According to LDA on r2SCAN+rVV10 geometries, a T-phase (P42/nmc) Hf0.5Zr0.5O2 (110) film with 6 layers of metal ions and vacuum on both sides (indexing cell: 3.6 × 3.6 × 5.2 Å, cation order: alternating Hf/Zr planes, NH3 coverage: 2 per 26 Å² cell on each face) (remark: not checked against measurements) has a bulk energy of the parent phase with respect to monoclinic P21/c bulk of 84.7 meV per cation.
At the scalar-relativistic Hartree-Fock level, an isolated pair of neutral Ru and Ir atoms (lowest electronic state found, relative to the separate atoms) (remark: not checked against measurements) shows an interaction energy at a separation of 0.9 Å of 405.6 eV and an interaction energy at a separation of 1 Å of 243.6 eV.
At the optB88-vdW//rev-vdW-DF2 level, TiCpCl2 adsorbed on N/Ti-terminated TiN(100) (remark: the same calculation in rev-vdW-DF2 missed its lab check) shows an E_f (vs. Ti(s), CH4(g), HCl(g), H2(g)) of -0.35 eV.
According to r2SCAN+rVV10//rev-vdW-DF2, the reaction Mo(NH)Br2* → MoBr2* + NH* on Mo/N-terminated β-Mo2N(001) (remark: the same calculation in rev-vdW-DF2 missed its lab check; the saddle has no imaginary mode on a rigid slab) has an energy barrier for the surface reaction from the adsorbed initial state of 0.81 eV.